Simulation summary

transition-state theory on optB88-vdW//r²SCAN+rVV10 run on bare W(110) slab, tetrakis(dimethylamido)hafnium adsorbed on a full inhibitor layer of butyl(dimethylamino)dimethylsilane (bound by SiMe2(nBu)(NMe2) → SiC8H20N* + ½ H2; 2.0 per nm²), less one molecule per cell,, 1.48 nm² cell, gas at 10 Pa (remark: not checked against measurements; with estimated vibrations) finished: log10 of the equilibrium fractional coverage by the intact molecule, ignoring reactions (250 °C) = -6.1
harmonic transition-state theory on RPBE//rev-vdW-DF2 run on surface reaction (CH₃)₃CNH_ads → (CH₃)₃CN_ads + H_ads on tetragonal MoSi₂(110) terminated by both Mo and Si atoms finished: log10 of the forward rate constant in s⁻¹ (200 °C) = 6.1, log10 of the forward rate constant in s⁻¹ (300 °C) = 7.4, log10 of the forward rate constant in s⁻¹ (400 °C) = 8.3, log10 of the backward rate constant in s⁻¹ (300 °C, per site at unit coverages) = 0.5
r²SCAN+rVV10 run on Cu₂O(100) model of the Cu native oxide, with 5.6 bridging OH sites per nm², MoCl5 adsorbed on a full inhibitor layer of acetic acid (bound by AcOH + OH* → C2H3O2* + H2O; 5.6 per nm²), 1.43 nm² cell (remark: its electronic state is in doubt) finished: shortest distance from the molecule's Mo to an inhibitor's O = 2.24 Å, height of the precursor's Mo above the undisturbed layer's top heavy atom = 1.2 Å, net Bader charge of the adsorbed molecule = -0.37 e
DFT-r2SCAN run on interstitial O in non-crystalline In-Ga oxide of metal ratio In:Ga = 2:1, at a site where it rests at charge 0 as a peroxide ion, with O bonded to Ga at 2.03 Å, In at 2.17 Å, In at 2.58 Å, and O bonded to Ga at 2.13 Å, In at 2.23 Å, Fermi level at the conduction band minimum, against ½O2 (remark: a learned potential made the glass; not checked against measurements, and a related check on crystals missed; a single hole may be bound too weakly; one site in one model) finished: formation energy (charge -1) = 0.73 eV
transition-state theory on HSE06-D3(BJ)//r²SCAN+rVV10 run on monoclinic ZrO₂(-111), hydroxylated (4.5 bridging OH per nm²), reaction O-[C5H13O2Si]* + MoO2Cl2 → O-MoO2Cl* + [C5H13O2Si]Cl* at a full inhibitor layer of trimethoxy(propyl)silane (bound by Si(nPr)(OMe)3 + H* → SiC5H13O2* + CH4O; 2.3 per nm²), less one molecule per cell,, 1.33 nm² cell, gas at 10 Pa (remark: not checked against measurements; the product can fall back, so it assumes a further step that takes 1 s; with estimated vibrations) finished: log10 of the net rate per site in s⁻¹, ignoring competing reactions (250 °C) = -10.5, log10 of the net rate per site in s⁻¹, ignoring competing reactions (400 °C) = -8.1, log10 of the net rate per site in s⁻¹, ignoring competing reactions (550 °C) = -6.6
HSE06-D3(BJ)//r²SCAN+rVV10 run on Si(100)-(2×1), with one H on each dimer atom, reaction Si-H* + ZrCl4 → Si-Cl* + ZrHCl3 (ligand's swap with surface hydrogen), 1.18 nm² cell (remark: not checked against measurements) finished: activation barrier (from the adsorbed state) = 1.09 eV, transition-state energy (relative to the separated reactants) = 0.41 eV, reverse barrier (from the adsorbed products) = 0.23 eV, overall barrier (largest rise from any state to a later one, desorption included) = 1.81 eV
PBEsol + Kubo-Greenwood run on tungsten silicide (WSi₂) in I4/mmm, #139, carbon atoms randomly occupying silicon lattice sites, 5.8 per 100 lattice sites, or 9% of the Si sites, atoms at rest, averaged over directions (remark: not checked against measurements; over 15% unsure, as the sampled cells differ; the extrapolation to zero broadening is over 20% unsure; the host has few or slow carriers, so it may be off severalfold; many defects may have changed form on relaxing; some light atoms bonded to each other) finished: residual resistivity = 77.8 μΩ cm, residual resistivity per defect concentration = 13 μΩ cm per % of sites
optB88-vdW//rev-vdW-DF2 run on reaction cyclo[CH(Si)CHCHCHCH]* → (Cp)* + Si* on Si-terminated C54-TiSi2(111) (remark: the same calculation in rev-vdW-DF2 missed its lab check; the surface itself rearranges) finished: activation barrier from the adsorbed reactant = 0.23 eV